{"formula": "dilithium disulfide", "sg": "Fm-3m, no. 225", "xc": "DFT-LDA", "remark": "doubtful: it includes the strain energy of another functional's geometry", "energy relative to the P63/mmc structure [meV/atom]": 380.0}
{"formula": "CaCu₂AsSb", "sg": "P3m1, no. 156", "xc": "DFT (PBEsol)", "lowest optical phonon at the zone centre (negative if imaginary) [cm⁻¹]": 71.77}
{"formula": "Mg2Mn2S3Se", "sg": "R-3m", "xc": "r2SCAN meta-GGA", "remark": "not the ground state", "largest spin moment on one atom [μB]": 4.474}
{"formula": "Zn2InSb2", "sg": "I4/mmm", "xc": "vdW-DF-cx", "density of states within about 0.2 eV of the Fermi level [states/eV per atom]": 0.348}
{"formula": "C₁₂H₈AuN₅O₃", "sg": "C2, no. 5", "xc": "r²SCAN+D4+SOC", "volume [Å³ per atom]": 11.3}
{"formula": "RuGaCl₆", "sg": "R-3, no. 148", "case": "-1.5% equibiaxial strain in (0001)", "xc": "HSE06 hybrid DFT", "calculated band gap [eV]": 1.61}
{"formula": "C₁₂H₁₄Cl₄N₄O₂Pt", "sg": "P-1, no. 2", "case": "3 GPa", "xc": "DFT-LDA", "remark": "doubtful", "hole mass (harmonic mean over directions) [m_e]": 3.958}
{"formula": "HfNbCS", "sg": "P-3m1, no. 164", "xc": "r2SCAN meta-GGA", "formation energy [eV per atom]": -1.27}
{"formula": "Mg2ZrPbO6", "sg": "R3", "case": "+3% biaxial strain in the (0001) plane", "xc": "HSE06 hybrid DFT", "calculated band gap [eV]": 3.67}
{"formula": "CoNiCu₃", "sg": "Imm2, no. 44", "case": "20 GPa", "xc": "DFT (PBEsol)", "lattice constant a [Å]": 2.391, "lattice constant b [Å]": 3.494, "lattice constant c [Å]": 12.03, "density [g/cm³]": 10.19, "mean distance to the nearest neighbour [Å]": 2.381, "shortest distance from Co to its first shell of neighbours [Å]": 2.367}
{"formula": "RuIr2AgCu4", "sg": "R-3m", "xc": "SevenNet-0 (machine-learned potential)", "formation energy [eV per atom]": 0.31}
{"formula": "Zr₆PdBi₂", "sg": "P-62m, no. 189", "xc": "DFT (PBEsol)", "formation energy [eV per atom]": -0.46}
{"formula": "ordered In₂Se₀.₅S₀.₅", "sg": "R-3m, no. 166", "case": "4 GPa", "xc": "DFT (PBEsol)", "density of states within about 0.4 eV of the Fermi level [states/eV per atom]": 0.369}
{"formula": "chalcopyrite CdSiAs2", "sg": "I-42d", "xc": "HSE06 hybrid DFT", "remark": "doubtful: it includes the strain energy of another functional's geometry", "formation energy [eV per atom]": -0.21, "observed": "formation enthalpy = -74.5 kJ/mol"}
{"formula": "Ni₂GaS₄", "sg": "Fd-3m, no. 227", "xc": "OFR2", "density of states within about 0.4 eV of the Fermi level [states/eV per atom]": 0.703}
{"formula": "MgZnIn", "sg": "C2/m, no. 12", "xc": "DFT-LDA", "density of states within about 0.2 eV of the Fermi level [states/eV per atom]": 0.345}
{"formula": "Zr₃Ru₂Cu", "sg": "P4/mmm, no. 123", "xc": "DFT (PBEsol)", "density of states within about 0.2 eV of the Fermi level [states/eV per atom]": 0.615}
{"formula": "Fe₂Co₃Pt", "sg": "P-3m1, no. 164", "xc": "PET-OMat-S (machine-learned potential)", "bulk modulus [GPa]": 181}
{"formula": "Hf3S3Se2Te", "sg": "P3m1", "xc": "MS1", "remark": "doubtful: it includes the strain energy of another functional's geometry", "formation energy [eV per atom]": -1.39}
{"formula": "SbS", "sg": "P-3m1", "xc": "r²SCAN+D3(BJ)", "lattice constant a [Å]": 3.953, "lattice constant c [Å]": 22.71, "density [g/cm³]": 4.987, "mean distance to the nearest neighbour [Å]": 2.734}
{"formula": "SnC6Si", "sg": "Amm2", "xc": "r²SCAN+rVV10", "longest distance from Sn to its first shell of neighbours [Å]": 2.214}
{"formula": "HgGa4P4Te", "sg": "R3m", "xc": "r2SCAN meta-GGA", "density of states within about 0.2 eV of the Fermi level [states/eV per atom]": 0.039}
{"formula": "NbZr₂N", "sg": "Immm, no. 71", "xc": "MACE-MPA-0 (machine-learned potential)", "shear modulus (Hill average) [GPa]": 42.43, "Young's modulus (Hill average) [GPa]": 114.8, "Poisson's ratio (Hill average)": 0.353, "longitudinal speed of sound in a polycrystal [km/s]": 5.209, "transverse speed of sound in a polycrystal [km/s]": 2.483, "elastic Debye temperature [K]": 320.5}
{"formula": "Hf₂TiNb₃C₂", "sg": "P3m1, no. 156", "xc": "PET-OMat-S (machine-learned potential)", "formation energy [eV per atom]": -0.35}